Calculated properties

Crystal & Case & Method & Voronoi atomic spin population ρ [electrons] & s-orbital spin population in the atom's PAW sphere [electrons] & p contribution to the site's PAW-sphere spin magnetisation [electrons] & d-orbital spin population in the atom's PAW sphere [electrons] \\
\hline
elemental silicon & $\mathrm{Li_{i}}$–$\mathrm{Vac_{Si}}$ complex, charge +1, spin 1, about Cs symmetry, nucleus: Si with 3 Si at 2.32 to 2.36 Å and 1 Li at 2.54 Å, 4.26 Å from the atom with the most spin & HSE06 & 0.357 & 0.014 & 0.141 & 0.001 \\